Simulation summary

| formula | symmetry | case | experiment | theory | remark | result |
|---|---|---|---|---|---|---|
| RuCu3Al4 | Cmmm | - | - | r²SCAN | - | unit cell dimension a 5.815 Å; b-axis lattice constant 11.83 Å; c-axis lattice parameter 3.019 Å; D_calc 6.392 g/cc; mean nearest-neighbour distance 2.558 Å |
| CSe2 | Pnma | - | - | r²SCAN+rVV10 | - | unit cell dimension a 8.619 Å; b-axis lattice constant 6.734 Å; c-axis lattice parameter 5.915 Å; D_calc 3.288 g/cc; mean nearest-neighbour distance 1.693 Å; minimum distance from C to any other atom 1.693 Å |
| TiMoNi2Al4 | Pmm2 | - | - | r²SCAN | - | unit cell dimension a 2.809 Å; b-axis lattice constant 4.342 Å; c-axis lattice parameter 9.050 Å; D_calc 5.552 g/cc; mean nearest-neighbour distance 2.535 Å |
| Ti3Cu5 | P4/mmm | - | - | r²SCAN | - | unit cell dimension a 3.115 Å; c-axis lattice parameter 11.13 Å; D_calc 7.089 g/cc; mean nearest-neighbour distance 2.581 Å |
| BaAg2CuF8 | I-4 | at 15 GPa | - | r²SCAN | - | unit cell dimension a 5.754 Å; c-axis lattice parameter 8.647 Å; D_calc 6.597 g/cc; mean nearest-neighbour distance 1.993 Å; change in cell volume -13.94 % |
| V2CAs2 | R-3m | -1.5% biaxial strain in the (0001) plane | - | r²SCAN+D3(BJ) | - | unit cell dimension a 2.924 Å; c-axis lattice parameter 28.93 Å; D_calc 6.133 g/cc; mean nearest-neighbour distance 2.244 Å; smallest first-neighbour distance of arsenic 2.581 Å; largest As–ligand distance in the first coordination shell 2.581 Å |
| TiCo7 | Fm-3m | - | - | r²SCAN | doubtful | unit cell dimension a 7.132 Å; D_calc 8.430 g/cc; mean nearest-neighbour distance 2.521 Å |
| ordered AlP0.4As0.2Sb0.4 | Imm2 | at 1.5 GPa | - | HSE | - | unit cell dimension a 4.063 Å; b-axis lattice constant 4.064 Å; c-axis lattice parameter 28.77 Å; D_calc 3.604 g/cc; mean nearest-neighbour distance 2.454 Å; smallest first-neighbour distance of antimony 2.596 Å |
| Sc2InO | R-3m | - | - | r²SCAN | - | unit cell dimension a 3.284 Å; c-axis lattice parameter 21.66 Å; D_calc 5.437 g/cc; mean nearest-neighbour distance 2.448 Å; smallest first-neighbour distance of scandium 2.241 Å; largest Sc–ligand distance in the first coordination shell 2.241 Å |
| YGe2 | I41/amd | -1% biaxial strain in the (001) plane | unstrained YGe2 (ThSi2 type, I41/amd): a = 4.064, c = 13.669 Å (powder X-ray diffraction) | r²SCAN | - | unit cell dimension a 3.929 Å; c-axis lattice parameter 16.61 Å; D_calc 6.069 g/cc; mean nearest-neighbour distance 2.690 Å; smallest first-neighbour distance of germanium 2.501 Å; largest Ge–ligand distance in the first coordination shell 2.603 Å |
| W5Mo7 | P2/m | under biaxial strain of -2% in the (001) plane | - | r²SCAN | - | unit cell dimension a 5.363 Å; b-axis lattice constant 4.389 Å; c-axis lattice parameter 7.886 Å; D_calc 14.23 g/cc; mean nearest-neighbour distance 2.680 Å; smallest first-neighbour distance of molybdenum 2.679 Å |
| SrS3 | P-421m | - | - | HSE | - | unit cell dimension a 6.739 Å; c-axis lattice parameter 3.969 Å; D_calc 3.387 g/cc; mean nearest-neighbour distance 2.320 Å |